DFT results

Q: What does r2SCAN+rVV10 give for amorphous Hf57Ti24Al11Si8 oxide (remark: a learned potential made the glass; this method failed its lab check; its conductivities tend to be low)?
A: The κAF(100 K) is 0.375 W/(m K), the κAF(150 K) is 0.536 W/(m K), the κAF(200 K) is 0.663 W/(m K), the κAF(250 K) is 0.758 W/(m K), the κAF(400 K) is 0.919 W/(m K) and the κAF(500 K) is 0.971 W/(m K).

Task: estimate the r2SCAN+rVV10 result for melt-quenched amorphous Ge33Te31As30Sb6 (remark: a learned potential made the glass; this method failed its lab check; its conductivities tend to be low).
Answer: κAF(600 K) 0.176 W/(m K)

Task: estimate the r2SCAN+rVV10 result for melt-quenched amorphous Y2O3-doped Ta2O5 (22 mol% Y2O3) (remark: a learned potential made the glass; this method failed its lab check; its conductivities tend to be low).
Answer: κAF(600 K) 0.905 W/(m K)

Q: What does r2SCAN+rVV10 give for amorphous Al53Zr47 oxide (remark: a learned potential made the glass; this method failed its lab check; its conductivities tend to be low)?
A: The κAF(600 K) is 1.41 W/(m K).

Q: What does r2SCAN+rVV10 give for amorphous Al72Si22Ba6 oxide (remark: a learned potential made the glass; this method failed its lab check; its conductivities tend to be low)?
A: The κAF(600 K) is 1.36 W/(m K).

Q: What does r2SCAN+rVV10 give for melt-quenched amorphous HfO2/In2O3-doped SnO2 (15.4 mol% HfO2 and 2.6 mol% In2O3) (remark: a learned potential made the glass; this method failed its lab check; its conductivities tend to be low)?
A: The κAF(100 K) is 0.432 W/(m K), the κAF(150 K) is 0.582 W/(m K), the κAF(200 K) is 0.690 W/(m K), the κAF(250 K) is 0.768 W/(m K), the κAF(400 K) is 0.892 W/(m K) and the κAF(500 K) is 0.930 W/(m K).

Q: What does r2SCAN+rVV10 give for melt-quenched amorphous SiO2-TiO2-La2O3-SrO (27.2 mol% TiO2, 9.8 mol% SrO and 8.7 mol% La2O3, balance SiO2) (remark: a learned potential made the glass; this method failed its lab check; its conductivities tend to be low)?
A: The κAF(100 K) is 0.387 W/(m K), the κAF(150 K) is 0.521 W/(m K), the κAF(200 K) is 0.614 W/(m K), the κAF(250 K) is 0.681 W/(m K), the κAF(400 K) is 0.798 W/(m K) and the κAF(500 K) is 0.840 W/(m K).

Task: estimate the r2SCAN+rVV10 result for melt-quenched amorphous As36S36Ge28 (remark: a learned potential made the glass; this method failed its lab check; its conductivities tend to be low).
Answer: κAF(600 K) 0.206 W/(m K)

Task: estimate the r2SCAN+rVV10 result for melt-quenched amorphous Si0.52La0.29Zr0.19OxNy (N/(N+O) = 0.35) (remark: a learned potential made the glass; this method failed its lab check; its conductivities tend to be low).
Answer: κAF(100 K) 0.363 W/(m K), κAF(150 K) 0.501 W/(m K), κAF(200 K) 0.600 W/(m K), κAF(250 K) 0.672 W/(m K), κAF(400 K) 0.795 W/(m K) and κAF(500 K) 0.836 W/(m K)

Q: What does r2SCAN+rVV10 give for melt-quenched amorphous Se69Sb31 (remark: a learned potential made the glass; this method failed its lab check; its conductivities tend to be low)?
A: The κAF(600 K) is 0.161 W/(m K).

Task: estimate the r2SCAN+rVV10 result for melt-quenched amorphous La0.63Al0.19Hf0.09Y0.09OxNy (N/(N+O) = 0.32) (remark: a learned potential made the glass; this method failed its lab check; its conductivities tend to be low).
Answer: κAF(600 K) 0.789 W/(m K)

Q: What does r2SCAN+rVV10 give for amorphous Si72Ti16Al12 oxide (remark: a learned potential made the glass; this method failed its lab check; its conductivities tend to be low)?
A: The κAF(100 K) is 0.458 W/(m K), the κAF(150 K) is 0.634 W/(m K), the κAF(200 K) is 0.755 W/(m K), the κAF(250 K) is 0.843 W/(m K), the κAF(400 K) is 0.999 W/(m K) and the κAF(500 K) is 1.06 W/(m K).

Q: What does r2SCAN+rVV10 give for amorphous Zr58Ta30Nb12 oxide (remark: a learned potential made the glass; this method failed its lab check; its conductivities tend to be low)?
A: The κAF(600 K) is 1.05 W/(m K).

Q: What does r2SCAN+rVV10 give for melt-quenched amorphous (Sc2O3)0.122(Al2O3)0.22(SiO2)0.658 (remark: a learned potential made the glass; this method failed its lab check; its conductivities tend to be low)?
A: The κAF(100 K) is 0.449 W/(m K), the κAF(150 K) is 0.642 W/(m K), the κAF(200 K) is 0.779 W/(m K), the κAF(250 K) is 0.878 W/(m K), the κAF(400 K) is 1.05 W/(m K) and the κAF(500 K) is 1.11 W/(m K).

Q: What does r2SCAN+rVV10 give for amorphous Al2SiO5 (remark: a learned potential made the glass; this method failed its lab check; its conductivities tend to be low)?
A: The κAF(100 K) is 0.513 W/(m K), the κAF(150 K) is 0.792 W/(m K), the κAF(200 K) is 1.00 W/(m K), the κAF(250 K) is 1.16 W/(m K), the κAF(400 K) is 1.43 W/(m K) and the κAF(500 K) is 1.52 W/(m K).

Task: estimate the r2SCAN+rVV10 result for melt-quenched amorphous As0.3Se0.7 (remark: a learned potential made the glass; this method failed its lab check; its conductivities tend to be low).
Answer: κAF(600 K) 0.144 W/(m K)

Task: estimate the r2SCAN+rVV10 result for melt-quenched amorphous SiO2-MgO-Al2O3-ZrO2 (24 mol% MgO, 16.4 mol% ZrO2 and 9.3 mol% Al2O3, balance SiO2) (remark: a learned potential made the glass; this method failed its lab check; its conductivities tend to be low).
Answer: κAF(600 K) 1.10 W/(m K)

Q: What does r2SCAN+rVV10 give for melt-quenched amorphous SiO2/ZnO-doped SnO2 (12 mol% SiO2 and 8 mol% ZnO) (remark: a learned potential made the glass; this method failed its lab check; its conductivities tend to be low)?
A: The κAF(600 K) is 0.843 W/(m K).

Q: What does r2SCAN+rVV10 give for amorphous Sb26Ge20S49Se5 (remark: a learned potential made the glass; this method failed its lab check; its conductivities tend to be low)?
A: The κAF(100 K) is 0.149 W/(m K), the κAF(150 K) is 0.163 W/(m K), the κAF(200 K) is 0.170 W/(m K), the κAF(250 K) is 0.174 W/(m K), the κAF(400 K) is 0.179 W/(m K) and the κAF(500 K) is 0.180 W/(m K).

Q: What does r2SCAN+rVV10 give for melt-quenched amorphous La2O3-Nb2O5 (49 mol% Nb2O5, balance La2O3) (remark: a learned potential made the glass; this method failed its lab check; its conductivities tend to be low)?
A: The κAF(100 K) is 0.393 W/(m K), the κAF(150 K) is 0.518 W/(m K), the κAF(200 K) is 0.606 W/(m K), the κAF(250 K) is 0.669 W/(m K), the κAF(400 K) is 0.771 W/(m K) and the κAF(500 K) is 0.803 W/(m K).

Task: estimate the r2SCAN+rVV10 result for melt-quenched amorphous HfOxNy (N/(N+O) = 0.48) (remark: a learned potential made the glass; this method failed its lab check; its conductivities tend to be low).
Answer: κAF(600 K) 0.995 W/(m K)

Task: estimate the r2SCAN+rVV10 result for melt-quenched amorphous Se78Ge14As8 (remark: a learned potential made the glass; this method failed its lab check; its conductivities tend to be low).
Answer: κAF(100 K) 0.118 W/(m K), κAF(150 K) 0.124 W/(m K), κAF(200 K) 0.127 W/(m K), κAF(250 K) 0.128 W/(m K), κAF(400 K) 0.130 W/(m K) and κAF(500 K) 0.130 W/(m K)

Q: What does r2SCAN+rVV10 give for melt-quenched amorphous Ta2O5-La2O3-Nb2O5-HfO2 (19.8 mol% HfO2, 16.2 mol% La2O3 and 14.4 mol% Nb2O5, balance Ta2O5) (remark: a learned potential made the glass; this method failed its lab check; its conductivities tend to be low)?
A: The κAF(100 K) is 0.359 W/(m K), the κAF(150 K) is 0.480 W/(m K), the κAF(200 K) is 0.568 W/(m K), the κAF(250 K) is 0.633 W/(m K), the κAF(400 K) is 0.743 W/(m K) and the κAF(500 K) is 0.779 W/(m K).

Q: What does r2SCAN+rVV10 give for melt-quenched amorphous Si0.39C0.61 (mass density 2.719 g cm⁻³) (remark: a learned potential made the glass; this method failed its lab check; its conductivities tend to be low)?
A: The κAF(100 K) is 0.503 W/(m K), the κAF(150 K) is 0.808 W/(m K), the κAF(200 K) is 1.03 W/(m K), the κAF(250 K) is 1.17 W/(m K), the κAF(400 K) is 1.40 W/(m K) and the κAF(500 K) is 1.47 W/(m K).

Q: What does r2SCAN+rVV10 give for amorphous Si68Ba16Al10P6 oxide (remark: a learned potential made the glass; this method failed its lab check; its conductivities tend to be low)?
A: The κAF(600 K) is 0.872 W/(m K).

Task: estimate the r2SCAN+rVV10 result for amorphous Si72H22N6 at 1.981 g/cm³ (remark: a learned potential made the glass; this method failed its lab check; its conductivities tend to be low).
Answer: κAF(600 K) 0.569 W/(m K)

Q: What does r2SCAN+rVV10 give for melt-quenched amorphous Hf0.54Si0.24Ti0.11Zr0.11O2 (remark: a learned potential made the glass; this method failed its lab check; its conductivities tend to be low)?
A: The κAF(600 K) is 0.905 W/(m K).

Task: estimate the r2SCAN+rVV10 result for melt-quenched amorphous La2O3-MgO (40 mol% MgO, balance La2O3) (remark: a learned potential made the glass; this method failed its lab check; its conductivities tend to be low).
Answer: κAF(100 K) 0.420 W/(m K), κAF(150 K) 0.559 W/(m K), κAF(200 K) 0.649 W/(m K), κAF(250 K) 0.708 W/(m K), κAF(400 K) 0.792 W/(m K) and κAF(500 K) 0.816 W/(m K)

Task: estimate the r2SCAN+rVV10 result for melt-quenched amorphous Ge32Se28Te21S19 (remark: a learned potential made the glass; this method failed its lab check; its conductivities tend to be low).
Answer: κAF(600 K) 0.141 W/(m K)

Q: What does r2SCAN+rVV10 give for melt-quenched amorphous Ge39Te32As29 (remark: a learned potential made the glass; this method failed its lab check; its conductivities tend to be low)?
A: The κAF(600 K) is 0.175 W/(m K).

Q: What does r2SCAN+rVV10 give for melt-quenched amorphous Al0.54Hf0.46OxNy (N/(N+O) = 0.17) (remark: a learned potential made the glass; this method failed its lab check; its conductivities tend to be low)?
A: The κAF(600 K) is 1.06 W/(m K).

Q: What does r2SCAN+rVV10 give for melt-quenched amorphous HfO2-TiO2-Al2O3 (32.6 mol% TiO2 and 12.4 mol% Al2O3, balance HfO2) (remark: a learned potential made the glass; this method failed its lab check; its conductivities tend to be low)?
A: The κAF(600 K) is 1.09 W/(m K).